Computed values

When a Br atom (bonded to H, and to Ti of the surface) of intact adsorbed HBr on pristine anatase TiO$_{2}$(101) (coverage 0.86 per nm²) is calculated with HSE06 ΔSCF on r²SCAN+rVV10 geometries (remark: not checked against measurements; at best metastable, as a reacted form is lower), the core-level Br 3d5/2 binding-energy shift (relative to Br bonded to H in gaseous HBr) is -0.53 eV.